DFT results

orthorhombic Ge1 Ni1 W1 (Pnma) by r2SCAN-L → mean density of states in a window of roughly ±0.4 eV centred on E_F 0.467 states/eV per atom
Y2Zn2Al (P4/mbm) by DFT (PBEsol) → mean density of states in a window of roughly ±0.4 eV centred on E_F 0.821 states/eV per atom, highest Γ-point phonon frequency of the simulation cell 222.8 1/cm
tetragonal Ge1 Pt9 Ti2 (P4/mmm), neutral platinum vacancy defect (site 1 of 4), 24-atom simulation cell by SCAN (remark: doubtful: the average over energy may be far from the value at the Fermi level itself, and can even change the other way) → mean density of states in a window of roughly ±0.4 eV centred on E_F 0.486 states/eV per atom
cubic tungsten (Im-3m), substitutional cadmium, substitution level 1/32 by AM05 → mean density of states in a window of roughly ±0.4 eV centred on E_F 0.465 states/eV per atom
tetragonal Fe1 Nb4 P1 (P4/mcc), neutral phosphorus-on-iron antisite defect, 24-atom simulation cell by DFT (PBEsol) → mean density of states in a window of roughly ±0.4 eV centred on E_F 0.886 states/eV per atom
hexagonal B1 Ge1 Nb2 (P63/mmc), gallium at the germanium position, substitution level 1/8 by r2SCAN meta-GGA → mean density of states in a window of roughly ±0.4 eV centred on E_F 0.433 states/eV per atom
Zr5Te6 (P-3m1), Na substituting for Zr (site 1 of 4), 1 in 15 by r2SCAN+SOC → mean density of states in a window of roughly ±0.4 eV centred on E_F 0.642 states/eV per atom
NbW6Mo5 (Immm) by r2SCAN meta-GGA → mean density of states in a window of roughly ±0.4 eV centred on E_F 0.450 states/eV per atom
trigonal C4 Si1 Ta2 Zr1 (P3m1), hafnium at the zirconium position, substitution level 1/4 by r2SCAN+SOC → mean density of states in a window of roughly ±0.4 eV centred on E_F 0.418 states/eV per atom
orthorhombic Al4 Cu1 Ni3 (Pmmm), cobalt at the copper position, substitution level 1/4 by BLYP → mean density of states in a window of roughly ±0.4 eV centred on E_F 0.377 states/eV per atom
tetragonal Ca2 Ge4 Nb1 Pt3 (P-4m2), neutral platinum-on-germanium antisite defect (site 2 of 3), 30-atom simulation cell by HLE17 → mean density of states in a window of roughly ±0.4 eV centred on E_F 0.511 states/eV per atom
tetragonal Ge1 Ni1 Pd1 (P4/nmm), molybdenum at the nickel position, substitution level 1/8 by HSE06 hybrid DFT → mean density of states in a window of roughly ±0.4 eV centred on E_F 0.325 states/eV per atom